HSE06+D3 gives MgSnAsP in I2₁2₁2₁, no. 24 a calculated Eg^dir of 1.91 eV, a calculated electronic band gap Eg with SOC included of 1.85 eV, a calculated density of 4.11 g/cc and a signed distance to the hull of all other phases (positive above) of 40 meV atom⁻¹.

r2SCAN gives the (101) surface of ScZr2Co in Pnma (no spin) a specific surface energy of 1.7 J/m².

r²SCAN+U gives K₂Co₃V₂O₈(OH)₂ in C2/m, no. 12 a total magnetic moment per atom of 0.0 μB/atom.

r2SCAN gives YIr₂P in I4₁/amd, no. 141 a volume per atom of 17 Å3/atom.